formula & case & theory & remark & log10 θ$_{mol}$,eq (fractional, non-reactive) at 250 °C \\
\hline
amorphous TiO2 with 4.1 OH per nm² & Mo(C6H6)2 adsorbed, 1.46 nm² cell, gas at 10 Pa & transition-state theory on optB88-vdW//r2SCAN+rVV10 & not checked against measurements; a structure isn't fully relaxed; an electron probably moves on adsorption; one patch of a glass that a learned potential made; the adsorbed molecule is an ion & 0.0 \\